[rev-vdW-DF2] Rh(CH3)Cl2* + H* -> RhCl2* + CH4* on Rh (111) (remark: this method missed its lab check): E_act vs. separately adsorbed reactants = 0.59 eV